Crystal; Case; Method; Remark; Result
carbon dangling bond back-bonded to three silicon atoms near the interface of SiO2 on the polar basal faces of 4H-SiC (model #3); 0.8 Å into the 4H-SiC from interface 2, the C face, (000-1), of 4H-SiC against SiO2, total charge +1, reaction: C-H + H on an anion → bare C + H2; r2SCAN + transition-state theory with a kT/h prefactor; "one path at one site in one model; the same calculation in HSE06 missed its lab check"; "decadic logarithm of the forward rate constant in 1/s, corrected for zero-point energy, at 125 °C -11.4; decadic logarithm of the forward rate constant in 1/s, corrected for zero-point energy, at 400 °C -1.3"
threefold-coordinated Ge with two Si and one Ge neighbours and an unpaired dangling bond, near SiO2 on relaxed Si0.5Ge0.5(001); 0.9 Å into the Si0.5Ge0.5 from interface 1, total charge -1, reaction: Ge-H + H in a bond of the channel → bare Ge + H2; HISS + transition-state theory with a kT/h prefactor; "one path at one site in one model; the bonds that change differ from those named; the same calculation in HSE06 missed its lab check"; "decadic logarithm of the forward rate constant in 1/s, corrected for zero-point energy, at 125 °C 6.3; decadic logarithm of the forward rate constant in 1/s, corrected for zero-point energy, at 400 °C 9.2; zero-point-corrected log10 of the reverse reaction rate in s⁻¹ at 125 °C 8.2; zero-point-corrected log10 of the reverse reaction rate in s⁻¹ at 400 °C 10.3"
an N dangling bond (backed by two Si) near the interface of nitrided SiO2 on Si(001); 1.9 Å into the amorphous SiO2 from interface 2, total charge +1, reaction: N-H → bare N + H on a nearby anion; HSE06 + transition-state theory with a kT/h prefactor; "one path at one site in one model; a carrier stays in the bands, so the reacting atoms have another charge; not checked against measurements"; "decadic logarithm of the forward rate constant in 1/s, corrected for zero-point energy, at 125 °C -25.6; decadic logarithm of the forward rate constant in 1/s, corrected for zero-point energy, at 400 °C -9.6; zero-point-corrected log10 of the reverse reaction rate in s⁻¹ at 125 °C 6.4; zero-point-corrected log10 of the reverse reaction rate in s⁻¹ at 400 °C 9.3"
SiO2 on Si0.75Ge0.25(110) strained to Si; Si dangling bond (backed by three Si, a centre of the Pb family) near the interface, 0.7 Å into the Si0.75Ge0.25 from interface 2, total charge 0, reaction: Si• + HF → Si-F + H; RPBE + transition-state theory with a kT/h prefactor; "one path at one site in one model; the released atom ends up bonded, not free; not checked against measurements"; "decadic logarithm of the forward rate constant in 1/s, corrected for zero-point energy, at 125 °C 5.6; decadic logarithm of the forward rate constant in 1/s, corrected for zero-point energy, at 400 °C 8.8; zero-point-corrected log10 of the reverse reaction rate in s⁻¹ at 125 °C -0.4; zero-point-corrected log10 of the reverse reaction rate in s⁻¹ at 400 °C 5.3"